DFT results

[PET-OMat-S (machine-learned potential)] rhombohedral ScAlBi2 (R3m): volume per atom = 36.0 A^3/atom
[r2SCAN meta-GGA] monoclinic ordered YTa0.5Nb0.5O4 (P2), at 4 GPa: volume per atom = 12.0 A^3/atom